DFT results

compound & case & functional & remark & result \\
\hline
Fe-doped polar orthorhombic Hf0.5Zr0.5O2 (Pca2₁) with Fe on 12.5% of cation sites and charge-compensating vacancies on 3.12% of O sites & unstressed, disorder represented by a single Hf14Zr14Fe4O62 quasirandom cell & r2SCAN meta-GGA & - & ⟨ε^S⟩, static relative permittivity 25.4; εa at fixed strain (static, long axis) 21.1; low-frequency dielectric constant along [010], clamped cell 25.7; polar-axis (c) static dielectric constant, strain-clamped 29.5 \\
Gd-doped monoclinic Hf0.5Zr0.5O2 (P21/c) with Gd on 6.25% of cation sites and charge-compensating vacancies on 1.56% of O sites & εxx = εyy = -1% referred to the polar phase's (001) plane, this phase's own lowest-energy orientation, one SQS realization, Hf15Zr15Gd2O63 & r²SCAN+rVV10 & not checked against measurements & ⟨ε^S⟩, static relative permittivity 17.7; static ε^S33 in the film frame, long axis along the normal and twofold axis in the plane 15.4; mean high-frequency relative permittivity 4.69; smallest principal static relative permittivity, strain-clamped 15.1; intermediate principal static dielectric constant at constant strain 18.7; largest principal static dielectric constant at fixed strain 19.4 \\